DFT-PBE gives a (010) slab of Fe4Ni [Fmmm] (d_slab = 8.0 Å) a DOS near E_F (about ±0.2 eV) of 0.949 states/eV per atom, a spin polarisation in the vicinity of the Fermi level of -54.80 % and a max. atomic spin moment m_s of 2.833 Bohr magnetons.

DFT-PBEsol gives a (010) slab of HfTa3 [Cmmm] (d_slab = 4.7 Å) a DOS near E_F (about ±0.2 eV) of 1.755 states/eV per atom.

DFT (LDA) gives an ultrathin sheet of FeCl2 [R-3m] (4-layer stack) a DOS near E_F (about ±0.2 eV) of 0.934 states/eV per atom, a spin polarisation in the vicinity of the Fermi level of -100 % and a max. atomic spin moment m_s of 3.375 Bohr magnetons.

DFT-PBEsol predicts that the (001) surface of HfTi2N3 [Immm] (13.7 Å film) has a DOS near E_F (about ±0.2 eV) of 0.364 states/eV per atom.

DFT (LDA) predicts that TiSSe [P3m1] has a DOS near E_F (about ±0.2 eV) of 0.268 states/eV per atom and a mean Fermi velocity ⟨v_F⟩ of 3.709 10⁵ m/s.

DFT-PBEsol gives a (110) thin film of InP (film thickness ~8 Å) a DOS near E_F (about ±0.2 eV) of 0.342 states/eV per atom.

revPBE predicts that a (10-10) slab of hcp Pd (d_slab = 4.7 Å) has a DOS near E_F (about ±0.2 eV) of 1.729 states/eV per atom.

DFT (LDA) predicts that a (10-10) slab of 1T-NiTe2 (d_slab = 10.0 Å) has a DOS near E_F (about ±0.2 eV) of 0.543 states/eV per atom.

DFT-r2SCAN gives a (010) slab of Ta3CN2 [Amm2] (d_slab = 13.8 Å) a DOS near E_F (about ±0.2 eV) of 0.324 states/eV per atom.

WC predicts that the (100) surface of WTiO4 [Pmma] (3.9 Å film) has a DOS near E_F (about ±0.2 eV) of 0.196 states/eV per atom.

DFT-PBE gives the (100) surface of FeMoAs2 [Pmn21] (10.0 Å film) a DOS near E_F (about ±0.2 eV) of 0.725 states/eV per atom, a spin polarisation in the vicinity of the Fermi level of -30.79 % and a max. atomic spin moment m_s of 2.251 Bohr magnetons.

DFT-PBE predicts that NiAl7 [P-6m2] has a DOS near E_F (about ±0.2 eV) of 0.394 states/eV per atom.

optB88-vdW gives a (111) slab of Rb2SbCl6 [Fm-3m] (d_slab = 11.7 Å) a DOS near E_F (about ±0.2 eV) of 0.400 states/eV per atom.

DFT-PBE predicts that a (010) slab of NbMo5 [Cmmm] (d_slab = 6.7 Å) has a DOS near E_F (about ±0.2 eV) of 0.961 states/eV per atom.

DFT-PBEsol predicts that a (11-20) slab of MoRu [P-6m2] (d_slab = 9.6 Å) has a DOS near E_F (about ±0.2 eV) of 1.022 states/eV per atom.

DFT (LDA) gives a (10-10) slab of NiAs-type CrTe (d_slab = 10.5 Å) a DOS near E_F (about ±0.2 eV) of 0.615 states/eV per atom, a spin polarisation in the vicinity of the Fermi level of 36.29 % and a max. atomic spin moment m_s of 3.781 Bohr magnetons.